{"compound": "MgSb2O6 (001)/trigonal SiO2 (01-11), coincidence cell 2", "method": "r2SCAN+rVV10", "minimum interfacial distance [Å]": 1.66}
{"compound": "CdBr2 (0001) [4H polytype]/RbHoSe2 (10-14), coincidence cell 3", "method": "r2SCAN+rVV10", "work of separation (WoS) [J/m²]": 0.220, "minimum interfacial distance [Å]": 3.47, "interfacial dipole [eV]": -0.0494}
{"compound": "Au (111)/Sr2B2O5 (001)", "method": "r2SCAN+rVV10 with HSE06 band edges", "remark": "this method failed a lab check: a barrier's change between two metals on one substrate", "n-type barrier height [eV]": 3.69, "p-type barrier height [eV]": 2.48}
{"compound": "AlN (10-10)/AuI (001)", "method": "r2SCAN+rVV10", "work of separation (WoS) [J/m²]": 0.358, "minimum interfacial distance [Å]": 3.01, "interfacial dipole [eV]": 0.307}
{"compound": "Hf (0001) on baddeleyite-type HfO2 (−111)", "method": "r2SCAN+rVV10 with HSE06 band edges", "n-type barrier height [eV]": 1.45, "experiment": "Hf on HfO2: Schottky barrier for electrons 2.15 eV (passive film grown on the metal, in electrolyte, internal photoemission)"}
{"compound": "Ni3P (110)/SrS (100)", "method": "r2SCAN+rVV10 with HSE06 band edges", "remark": "this method failed a lab check: a barrier's change between two metals on one substrate", "n-type barrier height [eV]": 1.29, "p-type barrier height [eV]": 2.12}
{"compound": "TiO2 (100) [P42/mnm]/BaGeO3 (001)", "method": "r2SCAN+rVV10", "work of separation (WoS) [J/m²]": 1.12, "minimum interfacial distance [Å]": 1.96, "interfacial dipole [eV]": 3.35}
{"compound": "cubic ZnS (110) with an AlN (11-20) overlayer", "method": "r2SCAN+rVV10 with HSE06 band edges", "valence band offset ΔEv (positive if lower in ZnS) [eV]": -0.700, "conduction band offset ΔEc (positive if lower in ZnS) [eV]": 1.54}
{"compound": "R-3m Bi3Se4(0001) on Pnma MoO3(100)", "method": "r2SCAN+rVV10", "minimum interfacial distance [Å]": 3.03, "interfacial dipole [eV]": -1.65}
{"compound": "SiC (110) [F-43m]/cubic C (111), coincidence cell 2", "method": "r2SCAN+rVV10", "minimum interfacial distance [Å]": 1.57}
{"compound": "SnS2 (0001)/ZnTe (110)", "method": "r2SCAN+rVV10", "work of separation (WoS) [J/m²]": 0.175, "minimum interfacial distance [Å]": 3.55, "interfacial dipole [eV]": 0.0430}
{"compound": "Sc6CN2", "space_group": "P-31m", "method": "DFT-PBEsol", "calculated electronic band gap [eV]": 0.00}
{"compound": "Ca/BAs (110) Schottky junction", "method": "DFT-r2SCAN", "interfacial energy σ [J/m²]": -2.79}
{"compound": "LiTh2B3N6", "space_group": "C2/c, no. 15", "method": "DFT-PBEsol", "total magnetic moment per atom [μB per atom]": 0.00}
{"compound": "Ta2GaC (0001)/InGaP2 (112) [zincblende (110)]", "method": "r2SCAN+rVV10", "minimum interfacial distance [Å]": 2.42, "interfacial dipole [eV]": 0.684}
{"compound": "V3P (vanadium phosphide)", "space_group": "I-4, no. 82", "method": "DFT-r2SCAN", "compression modulus [GPa]": 216}
{"compound": "Zn2Cr7Se3S6", "space_group": "P-31m", "method": "DFT-r2SCAN", "ε_misfit on GaN(0001) (best match with symmetry retained) [%]": 1.4, "minimum matching area on GaN(0001) within 2% lattice mismatch [Å²]": 35, "lattice mismatch strain with GaN(0001) for the best simple match that retains symmetry [%]": 1.4, "epitaxial strain on GaN(0001) (best simple match) [%]": 1.4}
{"compound": "Ti2AlN on BeTe(110)", "method": "DFT-r2SCAN", "interfacial energy σ [J/m²]": -0.0878}
{"compound": "vertical PtSSe/MoTe2 heterostructure of monolayers", "method": "r2SCAN+rVV10 with HSE06 band edges", "remark": "this method failed a lab check: barrier for holes", "valence band offset ΔEv (positive if lower in PtSSe) [eV]": 0.867}
{"compound": "Co2MnSn (100)/ZrCl2 (0001)", "method": "r2SCAN+rVV10", "minimum interfacial distance [Å]": 2.41, "interfacial dipole [eV]": 0.731}
{"compound": "Ta3Ru", "space_group": "P4/mmm", "method": "DFT-r2SCAN", "mean atomic volume [Å^3/atom]": 16.8}
{"compound": "Ta2Se3 (10-1)/AlGaN2 (010) [wurtzite (10-10)]", "method": "r2SCAN+rVV10", "remark": "this method failed a lab check: work of separation", "work of separation (WoS) [J/m²]": 0.531}
{"compound": "NaCl (100)/MgIn2S4 (100)", "method": "r2SCAN+rVV10", "work of separation (WoS) [J/m²]": 0.218, "minimum interfacial distance [Å]": 2.79, "interfacial dipole [eV]": -0.673}
{"compound": "Ti (10-10)/Cs2O (0001)", "method": "r2SCAN+rVV10", "remark": "this method failed a lab check: work of separation", "work of separation (WoS) [J/m²]": 0.435}
{"compound": "La2Zr2O7 (110) with a rhombohedral LaAlO3 (10-14) overlayer", "method": "r2SCAN+rVV10 with HSE06 band edges", "valence band offset ΔEv (positive if lower in La2Zr2O7) [eV]": -0.0388, "conduction band offset ΔEc (positive if lower in La2Zr2O7) [eV]": -0.342}
{"compound": "Fd-3m Y2Ti2O7(110) on P4mm BaTiO3(110)", "method": "r2SCAN+rVV10 with HSE06 band edges", "valence band offset ΔEv (positive if lower in BaTiO3) [eV]": -0.121, "conduction band offset ΔEc (positive if lower in BaTiO3) [eV]": 1.10}
{"compound": "Tm (10-11)/Li2ZrF6 (10-10)", "method": "r2SCAN+rVV10 with HSE06 band edges", "remark": "this method failed a lab check: a barrier's change between two metals on one substrate; 4f levels left out", "n-type barrier height [eV]": 0.853, "p-type barrier height [eV]": 8.13}
{"compound": "Pa2SnO2 (protactinium tin oxide)", "space_group": "I4/mmm, no. 139", "method": "DFT-r2SCAN", "compression modulus [GPa]": 115}
{"compound": "TiO2 (101) [I41/amd]/Ta3N5 (001), coincidence cell 2", "method": "r2SCAN+rVV10", "work of separation (WoS) [J/m²]": 1.47, "minimum interfacial distance [Å]": 1.90, "interfacial dipole [eV]": 1.04}
{"compound": "HfTe3 (10-1)/La2Zr2O7 (110)", "method": "r2SCAN+rVV10", "minimum interfacial distance [Å]": 2.00, "interfacial dipole [eV]": 1.69}
{"compound": "HfNCl on MgAl2S4", "method": "r2SCAN+rVV10", "interface binding energy [meV Å⁻²]": 12.7, "separation between the two sheets [Å]": 3.48, "interfacial dipole [eV]": -0.0208}
{"compound": "orthorhombic BaTiO3 (010) with a LaScO3 (100) overlayer", "method": "r2SCAN+rVV10 with HSE06 band edges", "valence band offset ΔEv (positive if lower in BaTiO3) [eV]": -0.0671, "conduction band offset ΔEc (positive if lower in BaTiO3) [eV]": 2.26}